DFT results

Within optB88-vdW//rev-vdW-DF2, RuCl2(CO)3(a) → RuCl(CO)3(a) + Cl(a) on Al-terminated RuAl(100) predosed to a coverage of 13.0 H atoms/nm² (1.07 nm² cell) (remark: the same calculation in rev-vdW-DF2 missed its lab check on clean surfaces' barriers; the layer rearranges into a higher form than its reference, and a lower one may exist; it may split as it lands) is found to have a transition-state energy relative to the adsorbed reactant of 0.21 eV. Within RPBE//r2SCAN+rVV10, the reaction C2H5* → H* + C2H4(g) (β-hydride elimination; the group's β H atom goes to a surface As atom that is bonded to its site) at a threefold atom at the trench's edge and the dimer atom that it bears (In-C2H5 and bare As) on otherwise clean (001) surface of InAs in the β2(2×4) structure (2.96 nm² cell) (remark: not checked against measurements) is found to have a ΔE‡ (largest minimum-to-saddle-point energy rise) of 1.35 eV and a ΔE‡_rev (adsorbed products) of 0.47 eV.